DFT results

Crystal & Case & Method & Remark & Result \\
\hline
an O vacancy with added 2 H near the interface of SiO2 on Si(001) (model 3) & 5.6 Å into the amorphous SiO2 from interface 1 & HSE06 & one site in one model; one charge is only metastable; the passivant doesn't stay bonded at the defect; includes a wider rearrangement of the stack; its rebonding leaves an atom further out short of a bond; the defect moves or rebonds away from this site; this method missed its lab check & +4/0 CTL with respect to the VBM of Si -1.37 eV \\
an N vacancy near the interface of Si2N2O on Si(001) & 2.4 Å into the amorphous Si2N2O from interface 1, at a site bonded to 3 Si & HSE06 & one site in one model; one charge is only metastable; the defect moves or rebonds away from this site; this method missed its lab check & +1/0 CTL with respect to the VBM of Si 1.67 eV; trap depth below the Si conduction band, +1/0 transition -0.54 eV; (+1/0) charge transition level above the VBM of amorphous Si2N2O 3.26 eV; trap depth below the conduction band of amorphous Si2N2O, +1/0 transition 1.75 eV; +1/-1 CTL with respect to the VBM of Si 1.24 eV; trap depth below the Si conduction band, +1/-1 transition -0.11 eV \\
an O vacancy with added H near the interface of HfO2/SiO2 on Si(001) (model 2) & 0.8 Å into the amorphous SiO2 from interface 1, the upper (001) face of Si against SiO2 & HISS & one site in one model; a metastable level in HSE06; the passivant doesn't stay bonded at the defect; includes a wider rearrangement of the stack; the same calculation in HSE06 missed its lab check & +1/0 CTL with respect to the VBM of Si 1.00 eV \\
P on Si's site with added H near the interface of Si4O5N2 on Si(001) & 3.5 Å into the Si from interface 1 & HSE06 & one site in one model; its depth differs with its charge; this method missed its lab check & +2/0 CTL with respect to the VBM of Si 0.34 eV \\
interstitial H near the interface of Si3N4 on Si(111) & 2.4 Å into the Si from interface 2, bonded to 1 Si at charge +1, bonded to 1 Si at charge -1 & HISS & one site in one model; one charge is only metastable; the same calculation in HSE06 missed its lab check & +1/0 CTL with respect to the VBM of Si 1.98 eV; +1/-1 CTL with respect to the VBM of Si 1.67 eV \\
interstitial hydrogen near the interface between Al2O3 and Si(001) & 0.8 Å into the Si from interface 1, the upper (001) face of Si against Al2O3, bonded to 1 O at charge +1, bonded to 1 Si at charge -1 & HSE06 & one site in one model; one charge is only metastable; its depth differs with its charge; this method missed its lab check & +1/0 CTL with respect to the VBM of Si 1.77 eV; trap depth below the Si conduction band, +1/0 transition -0.64 eV; (+1/0) charge transition level above the VBM of amorphous Al2O3 3.95 eV; trap depth below the conduction band of amorphous Al2O3, +1/0 transition 1.48 eV \\
interstitial O near the interface of Hf0.5Zr0.5O2/SiO2 on Si(001) & 0.7 Å into the amorphous SiO2 from interface 2, the first interface of SiO2 with Hf0.5Zr0.5O2, bonded to 1 Hf + 2 Zr at charge 0, bonded to 1 Hf + 2 Si at charge -2 & HISS & one site in one model; one charge is only metastable; its depth differs with its charge; the same calculation in HSE06 missed its lab check & -1/-2 CTL with respect to the VBM of Si -2.71 eV \\
interstitial oxygen near the interface between HfO2 and Si(001) & HfO2 on the lower Si(001) face, interface 2, 0.9 Å into the Si, bonded to 2 Si for q = 0, to 2 Si for q = -2 & HISS & one site in one model; one charge is only metastable; its rebonding leaves an atom further out short of a bond; the defect moves or rebonds away from this site; the same calculation in HSE06 missed its lab check & -1/-2 CTL with respect to the VBM of Si -0.38 eV \\
interstitial O near the interfaces of ZrO2 over SiO2 on Si(001) & 2.4 Å into the amorphous SiO2 from interface 3, the second interface of SiO2 with ZrO2, bonded to 2 Si at charge 0, bonded to 2 Si at charge -2 & TASK & one site in one model; one charge is only metastable; the defect moves or rebonds away from this site; not converged with the cell's size; the same calculation in HSE06 missed its lab check & 0/-1 CTL with respect to the VBM of Si -1.11 eV; 0/-2 CTL with respect to the VBM of Si -1.22 eV; -1/-2 CTL with respect to the VBM of Si -1.33 eV \\